Calculated properties

According to GGA-PBEsol, IrO2 (space group P42/mnm) (-1.5% biaxial strain in the (001) plane) has a lattice constant a of 4.417 Å, a lattice constant c of 3.196 Å, a density of 11.94 g/cm³, a mean distance to the nearest neighbour of 1.941 Å, a shortest distance from Ir to its first shell of neighbours of 1.941 Å and a longest distance from Ir to its first shell of neighbours of 1.988 Å. Measurements on unstrained IrO2 (P42/mnm) find a density of 11.7 g/cm³. Measurements on unstrained IrO2 (rutile, P42/mnm) find a = 4.505, c = 3.159 Å.

At the r²SCAN level, Mg2Zn3O5 (space group Cm) ((001) in-plane biaxial strain of +2.4%) shows a lattice constant a of 10.93 Å, a lattice constant b of 3.310 Å, a lattice constant c of 7.873 Å, a density of 4.497 g/cm³, a mean distance to the nearest neighbour of 1.977 Å and a shortest distance from O to its first shell of neighbours of 1.967 Å.